reaction Ru(C2H5)Cp(CO)2* → Ru(cyclo[CCHCHCHCH])(C2H5)(CO)2* + H* on Ru(10-15) precovered with 8.9 O per nm², in-plane cell area 1.69 nm² / harmonic transition-state theory on rev-vdW-DF2 (remark: this method missed its lab check on clean surfaces' barriers; the layer has a lower arrangement that the search missed; the layer rearranges into a higher form than its reference, and a lower one may exist; the search may have missed a lower arrangement of the layer; may be too fast, as any rise to the separated fragments isn't counted) / log10 of the reaction probability per collision from the gas (300 °C, if the layer doesn't block it): 0.0